DFT results

TPSS run on BaTeSeS (Pmm2) (remark: doubtful: it includes the strain energy of another functional's geometry) finished: energy relative to the composition-weighted average of BaTeSe2 and BaTeS2 in their P4mm forms = 13.35 meV atom⁻¹
GGA-PBEsol run on SrAgZn (P4/nmm) finished: ρλ figure of merit for basal-plane transport = 12.00 10⁻¹⁶ Ω m², c-axis resistivity–mean free path product = 34.31 10⁻¹⁶ Ω m², Poisson's ratio (Hill) = 0.325, speed of sound (longitudinal, polycrystalline) = 3.187 km/s, transverse elastic wave velocity in the polycrystal = 1.621 km/s, Debye temperature Θ_D from the average sound velocity = 185.3 K